First-principles data

[DD-RSH-CAM] monoclinic Al₂CaO₄ in P2₁/m, H_O defect (site 3 of 4), 6.25% H-doped: calculated maximum bandgap in the neighbourhood of the Fermi energy = 6.223 eV, total spin moment per cell = 1 μ_B, largest on-site spin moment = 0.072 μ_B
[PET-OMat-S (machine-learned potential)] monoclinic PdGdKO₃ in C2/m, (100) slab, 18.8 Å slab: γ_surf = 0.58 J/m^2
[PET-MAD-S 1.6 (machine-learned potential)] orthorhombic CuCaO₂ in Cmmm, (110) slab, 13.5 Å slab: γ_surf = 1.39 J/m^2
[HSE] Mg2Au3Bi in P4/mmm, (101) surface, 15.8 Å film: calculated electronic band gap = 0.00 eV
[r²SCAN] triclinic SnRhS in P-1, Sb_S defect, 1-in-12 replacement: length of lattice vector a = 6.252 Å, b-axis lattice constant = 6.263 Å, c-axis length = 6.293 Å, mean dopant-site bond length (CN = 4) = 2.603 Å, change in cell volume per atom = 1.647 %
[SevenNet-0 (machine-learned potential)] tetragonal Ni₂PtCo in P4/mmm: Voigt–Reuss–Hill shear modulus = 63.87 GPa, Young's modulus E in the Hill approximation = 174.0 GPa, C11 = 261.5 GPa, C12 = 195.0 GPa, C13 = 181.3 GPa, C33 = 253.3 GPa
[r²SCAN] Ba5Ag in P4/mmm, Mg substituting for Ag, 1 in 4: length of lattice vector a = 4.285 Å, c-axis length = 18.22 Å, mean dopant-site bond length (CN = 8) = 3.670 Å, change in cell volume per atom = 1.935 %
[HISS] orthorhombic VAgK₂S₄ in Fddd, (010) slab, 6.4 Å slab: calculated electronic band gap = 2.67 eV
[PET-OMAD-S (machine-learned potential)] orthorhombic Ga₃NP₂ in Imm2, (010) slab, 21.9 Å slab: γ_surf = 0.87 J/m^2
[r²SCAN] tetragonal AuYO in P4/nmm, (100) slab, 5.7 Å slab: γ_surf = 1.12 J/m^2
[GGA-PBEsol] hexagonal AgBaSi in P6₃/mmc: E_f = -0.32 eV per atom
[r²SCAN] BiBaK, (11-20)-oriented slab, with a thickness of about 12 Å: electron affinity χ = 2.34 eV
[BEEF-vdW] RuSn2 in I4/mcm, Au substituting for Sn, 1 in 16: DOS within ~0.4 eV of EF = 0.656 states/eV per atom
[TM] Ca2NbNi3As4 in C222, Pb substituting for As (site 3 of 3), 1 in 12: DOS within ~0.4 eV of EF = 0.494 states/eV per atom
[GGA-PBEsol] hexagonal Sc₁₀Ge₃Te₃ in P-62m, neutral V_Sc defect (next to 2 Ge, 10 Sc and 3 Te), 32-atom host supercell: DOS within ~0.4 eV of EF = 0.878 states/eV per atom
[GGA-PBEsol] rhombohedral Al₅In₂P₂As₅ in R3m: Voigt–Reuss–Hill shear modulus = 36.47 GPa, Young's modulus E in the Hill approximation = 93.31 GPa, C11 = 126.1 GPa, C12 = 45.95 GPa
[HSE03] hexagonal In₂FeTi₆ in P-62m, neutral Fe_In defect, 27-atom host supercell: DOS within ~0.4 eV of EF = 0.882 states/eV per atom
[GGA-PBEsol] hexagonal InAg₂ in P-62m, Cd_In defect (site 1 of 2), 1-in-9 replacement (remark: doubtful: the k-mesh, or the interpolation on it, may be too coarse): substitution energy = -0.27 eV
[r²SCAN] Na2Li2SrP2 in R-3m, (11-20) surface, 4.4 Å film: calculated electronic band gap = 0.84 eV
[HSE] tetragonal Mo₄WSi₃ in I4/mcm: DOS within ~0.4 eV of EF = 0.484 states/eV per atom
[HSE] orthorhombic MnTiO₄ in Cccm: calculated maximum bandgap in the neighbourhood of the Fermi energy = 3.034 eV, calculated ε(lowest unoccupied) − ε(highest occupied) = 3.034 eV, largest on-site spin moment = 2.734 μ_B
[r²SCAN+D3(BJ)+SOC] hexagonal AlAuNb in P-6m2, (11-20) slab, 6.6 Å slab: DOS within ~0.2 eV of EF = 0.748 states/eV per atom
[HSE] alpha-NbO2 in I41/a, neutral O vacancy (site 4 of 4), 48-atom cell, Nb-rich (remark: doubtful: it includes the strain energy of another functional's geometry): formation enthalpy = 2.10 eV
[HSE03] TiTaMo2 in Cmcm, (110) surface, 10.3 Å film: E_vac − EF = 4.06 eV
[LDA] trigonal Al₄Zr₈CN₃ in P-3m1: DOS within ~0.4 eV of EF = 0.379 states/eV per atom
[GGA-PBEsol] trigonal Al₂Co₃Hf in P-3m1, Ir_Co defect (next to 4 Al and 4 Hf), 1-in-18 replacement: substitution energy = -0.55 eV
[LDA] rhombohedral CoCl₃ in R-3, free-standing 2D crystal, 3 layers thick (remark: doubtful): CBM effective mass = 6.60 mₑ
[HISS] double perovskite IrLa₂MgO₆, (010) slab, 11.2 Å slab (remark: doubtful: this k-mesh is coarse for a metal): electron affinity χ = 3.55 eV
[HSE] Zr2TaGe2 in P4/mbm, (100) surface, 3.5 Å film: DOS within ~0.2 eV of EF = 0.865 states/eV per atom
[rVV10] triclinic Bi₄Sb₂S₂Te₇ in P1, free-standing 2D crystal, 1 ML (remark: doubtful): electron affinity χ = 4.82 eV
[r²SCAN] monoclinic Sn₂Au₂PdSb₂ in C2/m: length of lattice vector a = 12.83 Å, b-axis lattice constant = 4.297 Å, c-axis length = 7.021 Å, volumetric mass density = 9.998 g cm⁻³, avg. NN distance rNN = 2.736 Å, cell angle beta (conventional cell) = 122.6 degrees
[HSE12s] MgCoB in P4/nmm: DOS within ~0.4 eV of EF = 0.177 states/eV per atom